Calculated properties

PBE run on HfZrN2 (P-6m2), +1.6% biaxial strain in (0001), no Poisson relaxation finished: D(E) averaged from about 0.2 eV below to about 0.2 eV above E_F = 0.249 states/eV per atom
revTPSS run on Pb3CGe2 (P3m1) finished: D(E) averaged from about 0.2 eV below to about 0.2 eV above E_F = 0.217 states/eV per atom
r2SCAN run on Cd4SnS3Te2 (I4mm), under 1 GPa pressure finished: D(E) averaged from about 0.2 eV below to about 0.2 eV above E_F = 0.141 states/eV per atom
revPBE run on FePtPdNi (Cmmm) finished: D(E) averaged from about 0.2 eV below to about 0.2 eV above E_F = 1.004 states/eV per atom, spin polarization near E_F = -52.52 %, highest spin moment of any atom = 3.095 μ_B
PBEsol run on C15 ZrZn2 (Fd-3m) finished: D(E) averaged from about 0.2 eV below to about 0.2 eV above E_F = 1.268 states/eV per atom
PBE run on WReS2Se2 (P-6m2) finished: D(E) averaged from about 0.2 eV below to about 0.2 eV above E_F = 0.405 states/eV per atom, spin polarization near E_F = 17.34 %, highest spin moment of any atom = 0.457 μ_B
WC run on Nb4Sb2O (P-6m2) (remark: doubtful) finished: D(E) averaged from about 0.2 eV below to about 0.2 eV above E_F = 0.323 states/eV per atom
PBE run on Ti2GaAl (P4/mmm) finished: D(E) averaged from about 0.2 eV below to about 0.2 eV above E_F = 0.816 states/eV per atom
r2SCAN run on AlNiCu (P3m1) finished: D(E) averaged from about 0.2 eV below to about 0.2 eV above E_F = 0.509 states/eV per atom
LDA run on TaNb2N3 (P-6m2) finished: D(E) averaged from about 0.2 eV below to about 0.2 eV above E_F = 0.107 states/eV per atom
rSCAN run on L12 LuAl3 (Pm-3m) (remark: doubtful) finished: D(E) averaged from about 0.2 eV below to about 0.2 eV above E_F = 0.301 states/eV per atom
PBE run on GeSi2C3 (P3m1) finished: D(E) averaged from about 0.2 eV below to about 0.2 eV above E_F = 0.232 states/eV per atom
PBEsol run on RuNi2Ga (Fm-3m) finished: D(E) averaged from about 0.2 eV below to about 0.2 eV above E_F = 1.423 states/eV per atom, mean Fermi velocity ⟨v_F⟩ = 1.512 10⁵ m/s, spin polarization near E_F = -42.49 %, highest spin moment of any atom = 0.574 μ_B
r2SCAN+rVV10 run on Mo2GaC MAX phase, -2.4% biaxial strain parallel to (0001) finished: D(E) averaged from about 0.2 eV below to about 0.2 eV above E_F = 0.520 states/eV per atom
LDA run on GeScInTe4 (I-4m2) finished: D(E) averaged from about 0.2 eV below to about 0.2 eV above E_F = 0.392 states/eV per atom
revPBE run on LiCuBi2S6 (R3) finished: D(E) averaged from about 0.2 eV below to about 0.2 eV above E_F = 0.679 states/eV per atom
optB88-vdW run on L12 NbRu3 (Pm-3m) finished: D(E) averaged from about 0.2 eV below to about 0.2 eV above E_F = 1.151 states/eV per atom, mean Fermi velocity ⟨v_F⟩ = 4.828 10⁵ m/s
PBEsol run on Pt6AgZn (P4/mmm), -1% axial strain in the [100] direction finished: D(E) averaged from about 0.2 eV below to about 0.2 eV above E_F = 0.774 states/eV per atom, strain-induced change in total energy = 0.594 meV per atom, uniaxial tensile stress (negative in compression) = -1.297 GPa
PBEsol run on CuSnF6 (R-3), +2% uniaxial strain along [0001], other dimensions held finished: D(E) averaged from about 0.2 eV below to about 0.2 eV above E_F = 0.493 states/eV per atom, spin polarization near E_F = -100 %, highest spin moment of any atom = 0.769 μ_B, strain-induced change in total energy = 0.507 meV per atom, uniaxial tensile stress (negative in compression) = 1.547 GPa
PBEsol run on ZrTiNi2Si4 (Pm), +3% biaxial strain in the (010) plane finished: D(E) averaged from about 0.2 eV below to about 0.2 eV above E_F = 0.350 states/eV per atom
PBE run on Ag2CuSn (Pmm2) finished: D(E) averaged from about 0.2 eV below to about 0.2 eV above E_F = 0.276 states/eV per atom
PBEsol run on CdGeAs4O2 (P-6m2) finished: D(E) averaged from about 0.2 eV below to about 0.2 eV above E_F = 0.387 states/eV per atom
PBEsol run on In2S2Te (I4/mmm) finished: D(E) averaged from about 0.2 eV below to about 0.2 eV above E_F = 0.798 states/eV per atom
LDA run on SnSSe (R3m) (remark: doubtful: it relaxed to a cell whose proportions differ from the given one's by over 8%) finished: D(E) averaged from about 0.2 eV below to about 0.2 eV above E_F = 0.299 states/eV per atom, mean Fermi velocity ⟨v_F⟩ = 5.695 10⁵ m/s
LDA run on MgAg (R-3m), -1.5% biaxial strain in the (0001) plane finished: D(E) averaged from about 0.2 eV below to about 0.2 eV above E_F = 0.319 states/eV per atom, mean Fermi velocity ⟨v_F⟩ = 10.55 10⁵ m/s, strain-induced change in total energy = 4.089 meV per atom, direction-averaged in-plane stress σ_ip (positive for tension) = -2.633 GPa
PBE run on Ag4GeSiSb4 (Amm2) finished: D(E) averaged from about 0.2 eV below to about 0.2 eV above E_F = 0.355 states/eV per atom
r2SCAN run on RuCoNiSi6 (P3m1), +0.75% biaxial strain parallel to (0001) finished: D(E) averaged from about 0.2 eV below to about 0.2 eV above E_F = 0.344 states/eV per atom
r2SCAN run on Nb3Co3Ge2Si (P-62m), -3% biaxial strain parallel to (10-10) finished: D(E) averaged from about 0.2 eV below to about 0.2 eV above E_F = 0.620 states/eV per atom, spin polarization near E_F = 17.56 %, highest spin moment of any atom = 0.806 μ_B
BLYP run on Zr2Ti3N5 (R-3m), under 6 GPa pressure finished: D(E) averaged from about 0.2 eV below to about 0.2 eV above E_F = 0.390 states/eV per atom
revTPSS run on L12 Fe3Ni (Pm-3m) finished: D(E) averaged from about 0.2 eV below to about 0.2 eV above E_F = 1.265 states/eV per atom, spin polarization near E_F = -5.67 %, highest spin moment of any atom = 2.113 μ_B
PBEsol run on Ti3VO6 (Pm), +1% axial strain in the [010] direction finished: D(E) averaged from about 0.2 eV below to about 0.2 eV above E_F = 0.448 states/eV per atom, spin polarization near E_F = -2.25 %, highest spin moment of any atom = 0.241 μ_B, strain-induced change in total energy = 0.824 meV per atom, uniaxial tensile stress (negative in compression) = 2.786 GPa
r2SCAN run on PtPdSi2 (Pmc21), -2% axial strain in the [001] direction finished: D(E) averaged from about 0.2 eV below to about 0.2 eV above E_F = 0.234 states/eV per atom, strain-induced change in total energy = 4.186 meV per atom, uniaxial tensile stress (negative in compression) = -4.496 GPa